| formula | symmetry | system | method | remark | E_surf [J/m2] |
|---|---|---|---|---|---|
| AlGa2In2As5 | Imm2 | (100) facet, t_film = 6.2 Å | PBEsol | - | 0.7 |
| Na2SeO4 | Fddd | (010) facet, t_film = 5.2 Å | r²SCAN | - | 0.3 |
| CuSeS | Pca21 | (100) facet, t_film = 9.0 Å | PBE | - | 0.2 |
| zincblende BiGa | F-43m | (110) facet, t_film = 9.1 Å | PBE+D3(BJ) | doubtful: it includes the strain energy of another functional's geometry | 0.5 |
| NbCrN | P4/nmm | (100) surface, 4.5 Å film | vdW-DF-cx | doubtful | 3.7 |
| GeSiCSn | R3m | (11-20) facet, t_film = 9.4 Å | r²SCAN | - | 1.3 |
| ordered Cd0.5Zn0.5Te | I-42d | (110) facet, t_film = 4.4 Å | PET-OMat-S (machine-learned potential) | - | 0.2 |
| ordered CdS0.5Se0.5 | P3m1 | (11-20) facet, t_film = 6.4 Å | PBE+D3(BJ) | doubtful: it includes the strain energy of another functional's geometry | 0.5 |
| Al2Ga2SiO8 | C2/m | (001) facet, t_film = 7.5 Å | PBE | - | 1.3 |
| AlGa3As3Sb | Cm | (010) facet, t_film = 4.1 Å | PBEsol | - | 0.5 |
| Sn4CuAu3 | C2/m | (100) facet, t_film = 5.4 Å | PET-OMAD-S (machine-learned potential) | - | 1.0 |
| NbAs2 | C2/m | (110) facet, t_film = 9.3 Å | PET-OMAD-S+D3(BJ) (machine-learned potential) | - | 2.1 |
| AlPt | P4/mmm | (110) facet, t_film = 13.7 Å | LDA | doubtful: it includes the strain energy of another functional's geometry | 1.3 |
| CuCoTi2 | P21/m | (010) facet, t_film = 7.5 Å | LDA | - | 2.4 |
| ordered PbS0.8Se0.2 | C2/m | (100) facet, t_film = 12.3 Å | r²SCAN | - | 0.4 |
| AlTi | P-6m2 | (11-20) facet, t_film = 5.7 Å | PBEsol | - | 1.7 |
| Co2NiSi6 | I4/mmm | (100) surface, 7.6 Å film | r²SCAN | doubtful: it includes the strain energy of another functional's geometry | 1.9 |
| Pb2SSe | P4/mmm | (110) surface, 6.0 Å film | LDA | doubtful: it includes the strain energy of another functional's geometry | 0.3 |
| ordered PbS0.8Te0.2 | I4/m | (110) facet, t_film = 20.1 Å | PET-OMat-S (machine-learned potential) | - | 0.2 |
| ordered W0.5Mo0.5N | P-3m1 | (10-10) facet, t_film = 9.8 Å | LDA | doubtful: it includes the strain energy of another functional's geometry | 2.6 |
| Ge5C | Imm2 | (100) facet, t_film = 5.7 Å | RPBE | doubtful: it includes the strain energy of another functional's geometry | 0.8 |
| Nb6AsP5 | Imm2 | (010) facet, t_film = 10.0 Å | SevenNet-l3i5 (machine-learned potential) | - | 2.4 |
| AlGaLa2O6 | I4/m | (100) facet, t_film = 5.4 Å | revPBE+D3(BJ) | doubtful: it includes the strain energy of another functional's geometry | 1.5 |
| IrO2 | Pa-3 | (110) facet, t_film = 3.4 Å | PBE | doubtful: it includes the strain energy of another functional's geometry | 1.8 |